First-principles data

Formula, Case, Theory, Remark, Energy of the adsorbed products relative to the separated reactants [eV]
(2×2)-O/Ru(0001) with 1/4 ML of O at hcp sites, "reaction MoO2Cl2 → MoO2Cl* + Cl* at a full inhibitor layer of (dimethylamino)trimethylsilane (bound by SiMe3(NMe2) → SiC3H9* + C2H6N*; 1.1 per nm²), 1.76 nm² supercell", r2SCAN+rVV10, not checked against measurements, -2.94